GeSbSe (C2/m, monoclinic), 2D sheet, 1-layer / DFT (LDA) / electron affinity 4.51 eV
CsAgPbF6 (P312, trigonal) / DFT-PBEsol / elastic constant C13 14.10 GPa / elastic constant C33 20.03 GPa / elastic constant C44 8.60 GPa / Poisson's ratio (Hill average) 0.371
Pd4In3Al (P4/mmm, tetragonal), (110) slab, 8.9 Å thick film / HSE12 (remark: doubtful: it includes the strain energy of another functional's geometry) / surface energy 1.02 J/m2
CdSiP2 chalcopyrite, Ge(Si), substitution level 1/8 / hybrid DFT (HSE06) (remark: doubtful: it includes the strain energy of another functional's geometry) / substitution energy 0.47 eV
PtPdS4 (P21/c, monoclinic), I(S) (next to 2 Pd and 1 S), doped with 3.12% iodine / rVV10 / net spin moment of the cell 1 μB / largest spin moment on one atom 0.376 μB
MgHN (Ama2, orthorhombic), (110) slab, 8.8 Å thick film / hybrid DFT (HSE06) / distance between the film's outermost nuclei 8.822 Å / shortest distance between two atoms 1.026 Å
MgY2In9 (P4/mmm), neutral Y-on-In antisite (site 1 of 4), 24-atom cell, from the pure elements / hybrid DFT (HSE06) (remark: doubtful: it includes the strain energy of another functional's geometry) / formation energy -0.88 eV
Pt3Se4Te2, neutral Vac(Pt) (next to 3 Se and 3 Te) in a sheet, relative to the pure elements, supercell of 27 atoms / DFT (r2SCAN) / formation energy 3.02 eV
HfCo2Ga (Fm-3m, cubic), neutral Vac(Ga), 32-site supercell / DFT (r2SCAN) / density of states within about 0.4 eV of the Fermi level 0.542 states/eV per atom / spin polarisation near the Fermi level 28.64 % / net spin moment of the cell 5.794 μB / largest spin moment on one atom 0.644 μB
Sr2Pd (I4/mmm), Pt substituting for Pd, 1 in 9 / DFT-PBEsol / substitution energy -0.53 eV
δ-HfN, Ag(Hf), substitution level 1/27 / rev-vdW-DF2 (remark: doubtful) / density of states within about 0.4 eV of the Fermi level 0.260 states/eV per atom
CaCo4Sn6 (I-42m, tetragonal), (001) slab, 4.6 Å thick film / hybrid DFT (HSE06) (remark: doubtful) / density of states within about 0.2 eV of the Fermi level 0.443 states/eV per atom
Ba2As, (100) film, about 10 Å thick, with Sr for the outermost Ba / DFT-PBEsol / work function 2.11 eV
Rb2AuCl (R-3m, rhombohedral), (10-10) slab, 8.1 Å thick film / r2SCAN+D3(BJ) / computed smallest direct gap 1.351 eV
LiLuC2O6 (R-3, rhombohedral), Hg(Li), substitution level 1/4 / hybrid DFT (HSE06) (remark: doubtful: it includes the strain energy of another functional's geometry) / substitution energy 5.36 eV
MoCrC2 (P-3m1, trigonal), vanadium at the chromium position (site 1 of 2), substitution level 1/8 / r2SCAN+rVV10 / substitution energy -0.89 eV